{"formula": "Si(100)-(2×1), with one H on each dimer atom", "case": "band of the umbrella of CH3 bonded to Si (3 modes per cell) at the reacting site after the step Si-H* + SiMe3(NMe2) → Si-SiMe3* + HNMe2, 1.2 nm² cell", "xc": "rev-vdW-DF2", "remark": "the product may have lower forms", "intensity-weighted mean harmonic frequency [cm^-1]": 1227}
{"formula": "beta-Si₃N₄", "case": "phosphorus replacing silicon paired with a hydrogen interstitial defect, charge 0, Cs symmetry, local vibrational mode: the 3rd highest of 3, mostly of atoms other than the defect's H, in a phonon gap", "xc": "HSE06 at r2SCAN's lattice", "remark": "its lab check passed, but had no case like this", "harmonic vibrational frequency [cm^-1]": 804}
{"formula": "gaseous AlCl(SH)⁺", "case": "singlet, cation of: chloro(sulfanyl)aluminium", "xc": "ωB97X-D3(BJ)", "mode 1 harmonic frequency (6 modes sorted low to high) [cm^-1]": 126, "mode 2 harmonic frequency (6 modes sorted low to high) [cm^-1]": 136, "mode 3 harmonic frequency (6 modes sorted low to high) [cm^-1]": 410, "mode 4 harmonic frequency (6 modes sorted low to high) [cm^-1]": 692, "mode 5 harmonic frequency (6 modes sorted low to high) [cm^-1]": 779, "mode 6 harmonic frequency (6 modes sorted low to high) [cm^-1]": 2683}
{"formula": "hydroxylated monoclinic HfO₂(1̄11) with terminal and bridging OH densities of 2.3 and 2.3 nm⁻² respectively", "case": "band of the bend of OH bonded to two Hf (the 2nd highest in wavenumber of 4 such; one mode per cell) at the reacting site after the step O-H* + SiMe3(NMe2) → O-SiMe3* + HNMe2, 1.3 nm² per periodic cell", "xc": "r2SCAN+rVV10", "remark": "such values missed their lab check in r2SCAN+rVV10; the product may have lower forms", "harmonic frequency [cm^-1]": 861, "harmonic wavenumber ν̃ of the deuterated analogue (D instead of H) [cm^-1]": 624}